At the r2SCAN level, an O atom (bonded to 1 In, 1 Ga and 1 Zn; 3.89 Å from the defect) at interstitial H (charge -1; as a hydroxyl; nearest metals Zn at 2.4 Å, In at 2.7 Å, In at 2.8 Å, Zn at 2.9 Å and In at 2.9 Å) in low-density amorphous InGaZnO4 (4.75 g/cm³) (remark: not checked against measurements; a learned potential made the glass; metals trap two of the electrons, and in HSE06 such forms are almost never as stable as charge +1; includes a lasting rearrangement of the glass; without the cell's charged background, about 0.2 eV higher per unit of positive charge; with the core hole its sign may differ) shows an initial-state O 1s binding-energy shift (relative to its element's mean in the defect-free film) of -0.05 eV and an initial-state O 1s binding-energy shift (relative to the same atom without the defect) of 0.42 eV.